a free-standing (001) slab of monoclinic (P21/c) ZrO₂ with 6 cation layers (2 × 1 lateral supercell, no passivation, Nd_Zr ×2 and V_O ×1 per 54 Å² cell, dopants in the outermost cation plane) was studied in PBEsol on r2SCAN+rVV10 geometries (remark: the same calculation in r2SCAN+rVV10 missed its lab check; includes a lasting rearrangement of the host; the doped film is only metastable with the dopants in the middle; includes a rearrangement of a face with the dopants in the middle), where its E_seg (vs. film center, < 0 favorable) equals -0.640 eV per Nd.